Compound & Space group & Case & Functional & Remark & Result \\
\hline
(010)-oriented Rb2In2As2O surface & No. 12 & film 8.6 angstroms in thickness & DFT-HSE06 & - & valence band maximum below the vacuum level 4.29 eV \\
PbB2Se4 & No. 97 & substitutional Bi on the Se site (Bi_Se), 1/16 substitution & r²SCAN+rVV10 & - & ΔE_sub 2.66 eV \\
CaCo2P2 & - & slab model of the (100) surface, thickness ≈ 8 Å, indices referred to the ordered cell & mBEEF & - & density of states within about 0.2 eV of the Fermi energy 0.753 states/eV per atom \\
MoIr2Rh4Ga & P4/mmm & - & DFT-PBEsol & - & polycrystalline shear wave velocity 3.217 km s⁻¹; ΘD (elastic) 444.7 K \\
(010)-oriented In4PAs3 surface & No. 8 & film 4.3 angstroms in thickness & DFT-PBEsol & - & electron affinity χ 3.62 eV \\
(001)-oriented Sc5ZrRu6 surface & No. 71 & film 20.2 angstroms in thickness & DFT-r2SCAN & - & density of states within about 0.2 eV of the Fermi energy 0.679 states/eV per atom \\
ZrIr2Zn & Fm-3m & (110) surface, 8.9 Å film & r²SCAN+SOC & - & work function 4.39 eV \\
(100)-oriented MgAg2Cu surface & No. 119 & film 7.9 angstroms in thickness & r²SCAN+rVV10 & - & specific surface energy 1.29 J m-2 \\
(110)-oriented Rh4NiIn5 surface & No. 123 & film 4.4 angstroms in thickness & HSEsol & - & work function 4.54 eV \\
(010)-oriented Zr2IrZn surface & No. 11 & film 4.3 angstroms in thickness & DFT-PBEsol & - & work function 4.10 eV \\
Zr4AuGaN2 & No. 187 & neutral Ga-on-Zr antisite (Ga_Zr) (site 1 of 2), 32 atoms/cell & DFT-r2SCAN & - & average outward movement of the atoms coordinating the defect site 0.159 Å; largest displacement magnitude among host-lattice atoms 0.276 Å \\
(100)-oriented ScHfSn surface & No. 129 & film 12.5 angstroms in thickness & r²SCAN+SOC & - & work function 3.81 eV \\
(010)-oriented WVO4 surface & No. 60 & film 5.5 angstroms in thickness & WC & not the ground state & largest local magnetic moment (spin contribution) 2.454 μ_B \\
Bi3SbGe2O10 & No. 1 & - & DFT-r2SCAN & - & volume 14.6 A^3/atom \\
Sn2Ge3SiN8 & No. 44 & - & B1WC & - & calculated widest gap in the density of states around EF 2.187 eV; calculated HOMO-LUMO gap 2.187 eV \\
MnB2SnO6 & No. 148 & - & RS-DDH & - & calculated widest gap in the density of states around EF 4.728 eV; calculated HOMO-LUMO gap 4.728 eV; largest local magnetic moment (spin contribution) 4.625 μ_B \\